Computed values

When YFe2SiC [Cmcm] is calculated with GGA-PBEsol, the magnetization M is 0.0 Bohr magnetons per atom.
When LiYTe2 [R-3m] is calculated with r²SCAN+rVV10, the magnetization M is 0.0 Bohr magnetons per atom.
We ran r²SCAN on KNO2 [Cm] and found that its magnetization M is 0.0 Bohr magnetons per atom.
We ran r²SCAN+rVV10 on AgBiCdSe3 [P3m1] and found that its magnetization M is 0.0 Bohr magnetons per atom.
When TlYTe2 [R3m] is calculated with r²SCAN+rVV10, the magnetization M is 0.0 Bohr magnetons per atom.
We ran HSE06+D3 on NaLiCO3 [P6_3/m] and found that its magnetization M is 0.0 Bohr magnetons per atom.
When Na3PO4 [Cmcm] is calculated with r²SCAN+rVV10, the magnetization M is 0.0 Bohr magnetons per atom.
When SrThN2 [R-3m] is calculated with r²SCAN+rVV10, the magnetization M is 0.0 Bohr magnetons per atom.
When Hf3TcNi2Sb3 [Imm2] is calculated with r²SCAN, the magnetization M is 0.0 Bohr magnetons per atom.
When ScTi2O3 [P-62m] is calculated with r²SCAN+rVV10, the magnetization M is 0.0 Bohr magnetons per atom.
When Li4MgAl [Immm] is calculated with r²SCAN, the magnetization M is 0.0 Bohr magnetons per atom.
We ran GGA-PBEsol on LiCa [Pm-3m] and found that its magnetization M is 0.0 Bohr magnetons per atom.
When MoAs [I4_1md] is calculated with r²SCAN+rVV10, the magnetization M is 0.0 Bohr magnetons per atom.
When AgPb3SbTe5 [R3m] is calculated with r²SCAN+rVV10, the magnetization M is 0.0 Bohr magnetons per atom.
When VFeP [F-43m] is calculated with r²SCAN, the magnetization M is 0.0 Bohr magnetons per atom.
We ran r²SCAN on Ti4N3H [Pm-3m] and found that its magnetization M is 0.0 Bohr magnetons per atom.
When Rb3TaS4 [Pnma] is calculated with r²SCAN+rVV10, the magnetization M is 0.0 Bohr magnetons per atom.
When LiMnTe2 [P3m1] is calculated with r²SCAN (remark: the magnetic order is undecided), the magnetization M is 1.0 Bohr magnetons per atom.
We ran r²SCAN on stibiocolumbite (NbSbO4) and found that its magnetization M is 0.0 Bohr magnetons per atom.
When CsNbPt [P4/nmm] is calculated with r²SCAN, the magnetization M is 0.0 Bohr magnetons per atom.
We ran r²SCAN+rVV10 on ordered Rb0.5Na0.5F [R-3m] and found that its magnetization M is 0.0 Bohr magnetons per atom.
When CsPb2Br5 [Cmmm] is calculated with HSE06+D3, the magnetization M is 0.0 Bohr magnetons per atom.
When WAl12 [Im-3] is calculated with r²SCAN, the magnetization M is 0.0 Bohr magnetons per atom.
We ran r²SCAN on cuspidine-type Er4Al2O9 (remark: 4f moments left out) and found that its magnetization M is 0.0 Bohr magnetons per atom.